formula, space group, theory, remark, net magnetic moment μ [Bohr magnetons per atom], experiment
Cr1 Cu1 Se4 Ti1, "Imma, #74", r2SCAN, -, 0.00, -
α-Co3Sn2, -, r2SCAN, -, 0.83, -
Cu1 La1 Te2, "P21/c, #14", r2SCAN, -, 0.00, -
Ge2 N3 Na1, "Cmc21, #36", r2SCAN, -, 0.00, -
Ce3Cu4Ge4, Immm, r2SCAN, the magnetic order is undecided, 0.00, -
F6 Ni1 Pd1, "R-3, #148", r2SCAN+U, -, 0.25, "saturation moment per atom = 0.177 μB (LiSbF6 type, 4.2 K, magnetization vs 1/H)"
Co3 Mn1 Na3 O8, "R-3m, #166", r2SCAN+U, -, 0.00, -
Ca1 Mo6 Te8, "R-3, #148", r2SCAN+rVV10, -, 0.00, -
Mn3Fe3Ga2, P-4m2, r2SCAN, -, 0.92, -
Cd1 Cu2 S3 Si1 Te1, "Cm, #8", r2SCAN, -, 0.00, -
La2Ti2O7, P21, HSE06, -, 0.00, -
wurtzite-derived Zn3WN4, -, HSE06+D3, -, 0.00, -